1. ZrC (Fm-3m), Os migration by the vacancy mechanism, on Zr's site, paired with a vacancy of Zr: r²SCAN Bader charge on Os at the saddle point 0.47 e, magnetic moment of Os at the transition state 0 Bohr magnetons, relaxation volume at the saddle point 4.9 Å³, d_min(Os-C) at the TS 1.90 angstrom
2. ZrSi2 (Cmcm, No. 63), Os replacing Si (Os_Si), lowest-energy inequivalent site: r²SCAN net Bader charge of osmium -1.14 e, local magnetic moment on Os 0 Bohr magnetons, Ω_rel 2.3 Å³, shortest Os-Si interatomic distance 2.53 angstrom, shortest Os-Zr interatomic distance 2.82 angstrom